Computed values

Compound; Symmetry; Method; Result
C11H12Br2N2Pd; No. 2; r2SCAN+rVV10; "electron m* at 5° relative to the a axis 3.1 m_0; effective mass of electrons at an angle of 6° to the crystallographic b axis 31 m_0"
C22H4F10N4O2; No. 2; r2SCAN+rVV10; "effective mass of electrons at an angle of 11° to [011] 0.66 m_0; effective mass of electrons at an angle of 18° to [01−1] 2.4 m_0"
AgUNbO6; P-31c; r²SCAN; "in-plane (ab) electron effective mass 21 m_0; effective electron mass in the c direction 41 m_0"
KCdCo2Cl8; P-1; r2SCAN+U+rVV10; "electron effective mass at 11° from the c axis 9.4 m_0; electron effective mass at 2° from the normal to the bc plane 16 m_0; electron effective mass at 27° from the normal to the ac plane 24 m_0"
C12H19N3O2; No. 2; r2SCAN+rVV10; "electron effective mass at 8° from the normal to the bc plane 4.2 m_0; effective mass of electrons at an angle of 6° to the crystallographic b axis 9.0 m_0; electron m* at 6° relative to the a–b plane normal 46 m_0"
WCl6; R-3; r2SCAN+rVV10; "in-plane (ab) electron effective mass 1.5 m_0; effective electron mass in the c direction 2.8 m_0"
F2O4V3; No. 12; r2SCAN+U; "effective mass of electrons at an angle of 4° to [101] 2.5 m_0; electron effective mass me* along the b direction 3.2 m_0; effective mass of electrons at an angle of 11° to [10−1] 12 m_0"
GeLi2O2S2Yb; No. 5; r²SCAN; "electron m* at 15° relative to the a axis 0.39 m_0; electron effective mass me* along the b direction 0.46 m_0; electron m* at 15° relative to the a–b plane normal 0.48 m_0"
BeSO4·4H2O; I-4c2; r2SCAN+rVV10; "in-plane (ab) electron effective mass 0.56 m_0; effective electron mass in the c direction 0.57 m_0"
AcB2LaO6; No. 15; r²SCAN; "electron effective mass at 9° from the c axis 1.4 m_0; electron effective mass perpendicular to that direction 1.1 m_0"
C18H11ClN2S; P-1; r2SCAN+rVV10; "electron effective mass at 22° from the normal to the bc plane 3.6 m_0; effective mass of electrons at an angle of 19° to the crystallographic b axis 14 m_0"
C16H6AuCuF10N2; No. 1; r2SCAN+rVV10; "electron m* at 6° relative to the a axis 0.73 m_0; electron effective mass at 10° from the c axis 1.4 m_0; electron effective mass at 10° from the normal to the ac plane 3.1 m_0"
AgPd2O3; P-3m1; r²SCAN; "in-plane (ab) electron effective mass 0.56 m_0; effective electron mass in the c direction 1.2 m_0"
C6H2F4; No. 14; r2SCAN+rVV10; "conduction-band effective mass along a 1.3 m_0; out-of-plane (⊥ ab) electron effective mass m* 8.1 m_0; electron effective mass me* along the b direction 14 m_0"
N2STe2Y4; No. 12; r²SCAN; "electron effective mass me* along the b direction 0.35 m_0; electron m* at 19° relative to the a axis 1.4 m_0; electron m* at 19° relative to the a–b plane normal 3.6 m_0"
CsLiCu2I4; I222; r2SCAN+rVV10; "conduction-band effective mass along a 0.51 m_0; electron effective mass me* along the b direction 0.65 m_0; effective electron mass in the c direction 0.80 m_0"
MgS3Zn2; No. 44; r²SCAN; "conduction-band effective mass along a 0.22 m_0; effective electron mass in the c direction 0.24 m_0; electron effective mass me* along the b direction 0.25 m_0"
Ag2EuS4Sn; No. 23; r²SCAN; "conduction-band effective mass along a 0.22 m_0; electron effective mass me* along the b direction 0.34 m_0; effective electron mass in the c direction 0.47 m_0"
CrS4SnTl; No. 6; r2SCAN+rVV10; "electron effective mass at 6° from the normal to the bc plane 0.43 m_0; electron effective mass me* along the b direction 0.54 m_0; electron effective mass at 6° from the c axis 1.5 m_0"
Fr3GeS3; No. 12; r2SCAN+rVV10; "electron effective mass me* along the b direction 0.49 m_0; electron effective mass at 9° from the c axis 0.61 m_0; electron effective mass at 9° from the normal to the bc plane 1.1 m_0"
S5SnSr2; No. 18; r²SCAN; "conduction-band effective mass along a 0.34 m_0; effective electron mass in the c direction 0.47 m_0; electron effective mass me* along the b direction 0.65 m_0"
C5NCl5; Pc; r2SCAN+rVV10; "electron m* at 3° relative to the a axis 1.3 m_0; electron effective mass me* along the b direction 4.2 m_0; electron m* at 3° relative to the a–b plane normal 5.4 m_0"
CoS2; No. 62; r²SCAN; "effective electron mass in the c direction 1.0 m_0; conduction-band effective mass along a 1.3 m_0; electron effective mass me* along the b direction 1.9 m_0"
S4Tm2Zn; No. 62; r²SCAN; "electron effective mass me* along the b direction 0.39 m_0; conduction-band effective mass along a 0.61 m_0; effective electron mass in the c direction 2.3 m_0"
CsRbSeSiTe2; No. 12; r2SCAN+rVV10; "effective mass of electrons at an angle of 12° to [101] 0.72 m_0; electron effective mass me* along the b direction 0.97 m_0; effective mass of electrons at an angle of 10° to [10−1] 2.0 m_0"
C4H16Cd2O15S; No. 15; r2SCAN+rVV10; "electron m* at 9° relative to the a–b plane normal 0.69 m_0; electron m* at 9° relative to the a axis 0.93 m_0; electron effective mass me* along the b direction 1.0 m_0"
Tl2TcCl4F2; C2/m; r2SCAN+rVV10; "electron effective mass me* along the b direction 1.3 m_0; electron m* at 17° relative to the a axis 7.6 m_0; electron m* at 17° relative to the a–b plane normal 27 m_0"
C10H8MnN6O4S2; No. 2; r2SCAN+rVV10; "effective mass of electrons at an angle of 17° to [1−1−1] 1.9 m_0; effective mass of electrons at an angle of 22° to the crystallographic b axis 2.7 m_0; effective mass of electrons at an angle of 15° to [101] 7.3 m_0"
Tm4O4(BO3)Cl; P21/c; r²SCAN; "electron effective mass me* along the b direction 2.1 m_0; electron m* at 12° relative to the a–b plane normal 7.9 m_0; electron m* at 12° relative to the a axis 14 m_0"
TlFeAlF6; C2; r2SCAN+U; "electron effective mass me* along the b direction 2.2 m_0; effective mass of electrons at an angle of 3° to [101] 2.3 m_0; effective mass of electrons at an angle of 10° to [10−1] 3.2 m_0"
CaO9P3Rb; No. 188; r²SCAN; "in-plane (ab) electron effective mass 0.53 m_0; effective electron mass in the c direction 0.57 m_0"
Dy2Te4O11; C2/c; r²SCAN; "electron effective mass at 10° from the c axis 1.5 m_0; electron effective mass me* along the b direction 2.5 m_0; electron effective mass at 10° from the normal to the bc plane 3.9 m_0"